First-principles data

- heavily fluorine-doped SnO2 (P42/mnm) with 1.56% oxygen-site substitution (8.6×10²⁰ cm⁻³), periodic array of neutral dopants, at the undoped r2SCAN lattice, site symmetry mm2: r2SCAN (remark: not checked against measurements) ⟨dNN⟩ around F 2.199 Å, smallest interatomic separation between F and its nearest neighbors (NN) 2.176 Å, largest first-shell F–neighbor separation 2.210 Å, displacement of the F atom from its ideal lattice site 0.02 Å, average distance from the original host atom to its nearest neighbors before substitution 2.064 Å
- SnO2 (P42/mnm) with a substitutional fluorine concentration of 1.7×10²¹ cm⁻³ (3.12% of the oxygen positions), periodic array of neutral dopants, at the undoped r2SCAN lattice, site symmetry mm2: r2SCAN (remark: not checked against measurements) ⟨dNN⟩ around F 2.201 Å, smallest interatomic separation between F and its nearest neighbors (NN) 2.176 Å, largest first-shell F–neighbor separation 2.213 Å, displacement of the F atom from its ideal lattice site 0.01 Å, average distance from the original host atom to its nearest neighbors before substitution 2.064 Å